First-principles data

The reaction Ge2H5* → GeH* + GeH4(g) (elimination from an adsorbed fragment; the group's GeH3 leaves with one of its own H atoms) at the two atoms of one dimer (Ge-Ge2H5 and Ge-H) on otherwise H-covered Si(001) with a (2×1) reconstruction (2.36 nm² slab cell) was studied in RPBE//r2SCAN+rVV10 (remark: not checked against measurements; the saddle covers only part of the step), where its barrier height with respect to the start of the path equals 1.40 eV, its reverse barrier relative to an intermediate state equals 0.19 eV and its maximum uphill energy along the full pathway through desorption, from any state to any later one equals 1.55 eV.

Cl-precovered (10.3 atoms/nm²), Si-terminated C54-TiSi2(111) with adsorbed SiH3SiH2 (simulation cell of 1.36 nm² in the surface plane) was studied in optB88-vdW//rev-vdW-DF2 (remark: the same calculation in rev-vdW-DF2 missed its lab check on clean surfaces; the surface itself rearranges; the layer rearranges into a higher form than its reference, and a lower one may exist; the layer has a lower arrangement that the search missed; may include a further rebuilding of the surface), where its formation energy relative to SiH4(g) and H2(g) equals -0.32 eV and its change in adsorption energy relative to the clean surface (positive = weaker binding) equals 0.16 eV.

Within a mean-field microkinetic model on rev-vdW-DF2 (worse than guessing on published processes), thermal atomic layer deposition of IrSi from (cyclopentadienyl)bis(ethylene)iridium and then SiH2Cl2 on the silicon-terminated IrSi(011) surface (lattice parameters b < a < c) (doses: 10 Pa for 2 s then 100 Pa for 10 s, with 5 s purges) (remark: this model missed its lab check; growth from the precursor alone may be false; the model has no sink for the precursor's carbon, so any that stays limits growth; no sign that the precursor is stable; some by-products' volatility is assumed; rests on which adsorbates are assumed to crowd each other; the precursor may go on decomposing, so the real window may end far lower; the film may be impure) is found to have a maximum deposition temperature within the ALD window, scanned from 50 to 400 °C of 375 °C.

the gas-phase dissociative ionization e⁻ + Ta(OEt)3 → Ta(OEt)2⁺ + OEt + 2 e⁻ was studied in PBE0-D3(BJ)//ωB97X-D3(BJ) (remark: not checked against measurements; a ground state's spin is unsure; a structure keeps a stray imaginary mode), where its thermodynamic threshold (T = 0 K) equals 11.02 eV.

adsorbed SiIOCH3 on Si-terminated NbSi2(10-12) was studied in rev-vdW-DF2 (remark: the surface itself rearranges; some starts fell apart, so it may be short-lived), where its minimum bond length from adsorbed-species oxygen to surface niobium equals 2.37 Å, its minimum bond length from adsorbed-species silicon to surface niobium equals 2.57 Å, its shortest adsorbate-surface Si-Si bond length equals 2.77 Å, its C–H bond distance in the adsorbate equals 1.10 Å, its C–O bond distance in the adsorbate equals 1.44 Å and its O–Si bond distance in the adsorbate equals 1.74 Å.

An O atom (in C3H9O3Si; bonded to H and O; accepting an H bond from O, donating an H bond to O) of the adsorbed product of the step O-SiMe3* + O3 → O-SiMe2(CH2-OOOH)* (earlier: SiMe3(NMe2) binds at O-H and loses NMe2 as HNMe2) on α-cristobalite SiO2 (101) with silanol number αOH = 4.9 nm⁻² (single silanols) (surface coverage 0.61 nm⁻²) was studied in PBEsol ΔSCF on r2SCAN+rVV10 geometries (remark: not checked against measurements; the product may have lower forms; less sure, as electrons probably drifted into a level that the hole pulls down), where its chemical shift ΔEb of the oxygen 1s binding energy relative to oxygen bonded to oxygen in O3 vapour equals -2.09 eV.

Within RPA on r2SCAN's orbitals, an extra Cu atom in densified amorphous SiO2 (charge +1, mean over cells) (remark: not checked against measurements; the glass is a bond-switching model; from 1 of 2 cells) is found to have a correction to the r2SCAN migration barrier, 10 Å from the minimum-energy site of -0.10 eV.

Within RPBE on r2SCAN geometries, an Ta atom dissolved interstitially in amorphous W4N (initially placed in the largest voids and relaxed, averaged over sites) (remark: the same calculation in r2SCAN missed its lab check; a learned potential made the glass; single hops understate the barrier to diffusion) is found to have a minimum migration energy for one hop of 2.58 eV and a solution energy at the saddle point of the lowest-barrier hop, relative to bulk Ta of 2.95 eV.

Within RPBE//rev-vdW-DF2, CHCHCHO adsorbed on Cu(111) (remark: the same calculation in rev-vdW-DF2 missed its lab check) is found to have a formation energy (gas-phase references: CH4, H2O, H2) of 5.70 eV.

CH3C(C)O(ads) on Ru(10-15) was studied in rev-vdW-DF2, where its net charge of the adsorbed species by Bader analysis equals -0.90 e, its ΔΦ (after minus before adsorption) at one adsorbate per 1.35 nm² equals -0.17 eV and its wavenumber of the stiffest harmonic adsorbate mode equals 3025 cm⁻¹.

Within r2SCAN-D4//ωB97X-D3(BJ), the gas-phase EI fragmentation AsO2H + e⁻ → [AsO2]⁺ + H + 2e⁻ (remark: not checked against measurements) is found to have a thermodynamic threshold (T = 0 K) of 13.15 eV.

Within DFT-LDA, Ti-doped polar orthorhombic ZrO2 (Pca2₁) with Ti on 6.25% of cation sites (-1% biaxially strained (001) film, disorder represented by a single Zr30Ti2O64 SQS, concerted polarization flip via Pbcm as the oxygens pass between cations from one side of their plane to the other) (remark: the same calculation in r2SCAN+rVV10 missed its lab check; real films switch at far lower fields) is found to have an intrinsic coercive field from the maximum slope of the switching path, forward of 14.7 MV/cm and an Ec,int from the path's maximum slope, backward direction of 14.7 MV/cm.